DFT results

- V$_{2}$ScN$_{2}$Br in P$\bar{6}$m2, hexagonal, +3% uniaxial strain along [1-100]: GGA-PBEsol avg. transverse strain ε$_{T}$ -0.488 %